DFT results

compound  space group  case  functional  remark  A_iso(²⁹Si) [MHz]  axial spin-dipolar term b of the ²⁹Si A-tensor (A∥ = a_iso + 2b) [MHz]
4H-SiC  -  Ti_{Si}-Si_{C} pair, 4H polytype, charge +3, spin 1/2, on the quasi-cubic site of C and the quasi-cubic site of Si, about Cs symmetry, nucleus: Si with 4 C at 1.81 to 1.93 Å, 1 Ti at 2.29 Å and 3 Si at 2.41 to 2.45 Å, part of the defect, 2.29 Å from the atom with the most spin  PBEsol on HSE06 geometries  the ground state is unsure; the isotropic part lacks core polarization  4.34  -0.64
diamond cubic Si  -  Co_{i}-Zn_{Si} pair, charge 0, spin 1/2, about Cs symmetry, nucleus: Si with 4 Si at 2.34 to 2.36 Å, 4.8 Å from the atom with the most spin  PBEsol on HSE06 geometries  the ground state is unsure; may be spin-contaminated; the isotropic part lacks core polarization  7.78  1.67
zincblende Si0.5Ge0.5  -  Ir_{Si} defect, an ordered alloy, charge 0, spin 1/2, about C3v symmetry, nucleus: Si with 4 Ge at 2.39 to 2.40 Å, 4.03 Å from the atom with the most spin, mean of 3 alike  DFT-HSE06  the isotropic part lacks core polarization  -45.3  -5.49
β-Si3N4  P63/m  B on Si's site next to Mg on Si's site, charge -2, spin 1/2, about Cs symmetry, nucleus: Si with 4 N at 1.72 to 1.74 Å, 3.36 Å from the atom with the most spin, mean of 2 alike  DFT-HSE06  the isotropic part lacks core polarization  1.84  -0.48
zircon-type ZrSiO4  -  H_{i}-La_{Zr} pair, charge +1, spin 1/2, about C1 symmetry, nucleus: Si with 4 O at 1.61 to 1.67 Å, 2.99 Å from the atom with the most spin  DD-PBE0 on HSE06 geometries  this charge is never the stable one; the isotropic part lacks core polarization  14.6  -0.61
zircon-type HfSiO4  -  P_{Si}-Al_{Si} pair, charge +1, spin 1/2, about Cs symmetry, nucleus: Si with 4 O at 1.63 Å, 3.31 Å from the atom with the most spin  PBEsol on HSE06 geometries  the isotropic part lacks core polarization  3.24  -0.21
quartz (SiO2)  No. 154  Hg_{Si} defect, charge +1, spin 3/2, about C1 symmetry, nucleus: Si with 4 O at 1.59 to 1.69 Å, 3.96 Å from the atom with the most spin  DD-PBE0 on HSE06 geometries  a lower, rearranged state exists; the ground state is unsure; the isotropic part lacks core polarization  10.6  -0.31